First-principles data

vdW-DF2 predicts that the (11-20) surface of CoOsF6 in R-3 (13.0 Å film) (remark: doubtful) has an E_vac − EF of 6.93 eV.

r2SCAN meta-GGA predicts that Ge substituting for Si (next to 4 Si, 7 Ti and 1 V) in Ti7VSi8 in Pmmm (1 in 16) has a length of lattice vector a of 4.198 Å, a length of lattice vector b of 7.180 Å, a cell length c of 7.579 Å, an average bond length at the dopant site (12 nearest neighbors) of 2.768 Å and a change in cell volume per atom of 0.742 %.

mBEEF predicts that Fe2IrAl3 in P4/mmm has a net magnetization of 0.16 Bohr magnetons per atom.

DFT-LDA predicts that the V_Cl⁰ defect (site 2 of 3) in TiN₃Cl₃ in P-1 (28-site supercell) has a M_tot per cell of 1 μB and a largest local magnetic moment (spin contribution) of 0.571 μB.

r2SCAN meta-GGA gives the Zn_Sb defect in Cs₃SbTe₃ in R3m (site fraction 1/4) a computed widest DOS gap near the Fermi level EF of 1.552 eV and a computed energy gap between occupied and unoccupied states of 0.000 eV.

r2SCAN meta-GGA gives Zn₂NiFe (110) in P4/mmm (film 3.7 angstroms in thickness) a net magnetization of 0.64 Bohr magnetons per atom.

HSE06 hybrid DFT gives GaIn₃ScN₅ (100) in Imm2 (film 6.9 angstroms in thickness) (remark: doubtful: the cells may differ in a second way, such as a distortion that only some of them made, so their differences needn't come from the stated change) a computed smallest valence-to-conduction band gap at the same k-point of 1.614 eV.

r2SCAN meta-GGA predicts that the V_Pd⁰ defect (next to 3 Ag and 9 Pd) in AgPd₄ in R-3m (35-site supercell) has a density of electronic states g(E) within roughly 0.4 eV on either side of the Fermi level of 1.339 states/eV per atom.

sX-LDA gives Pb₄SSeTe₂ (010) in Cm (film 4.4 angstroms in thickness) an E_vac − E_CBM of 3.51 eV.

r2SCAN+rVV10 predicts that the Li_Zn defect in ordered Hg₀.₅Zn₀.₅S in I-42d (site fraction 1/8) has a substitution energy of 0.43 eV.

vdW-DF-cx predicts that the Ni_Co defect in a sheet of CoAuF₆ (site fraction 1/4) has a computed energy gap between occupied and unoccupied states of 0.165 eV.

DFT-LDA predicts that Si substituting for N (site 2 of 5) in In3Ga2N5 in Cm (1 in 15) (remark: doubtful: it includes the strain energy of another functional's geometry) has a substitution energy of 4.12 eV.

r2SCAN+D3(BJ) predicts that BiAcLi₂RbSb in C2/m (remark: doubtful) has a CBM effective mass of 0.59 m_e.

r2SCAN meta-GGA gives the Pd_Ge defect in alpha-quartz germanium oxide in P3₁21 (site fraction 1/9) a substitution energy of 7.14 eV.

WC gives Cd2HgZnS4 in I-42m a CBM effective mass of 0.09 m_e.

HISS gives TaSc₁₀Ge₅ in Amm2 (distant dopant pair) a density of electronic states g(E) within roughly 0.4 eV on either side of the Fermi level of 0.497 states/eV per atom.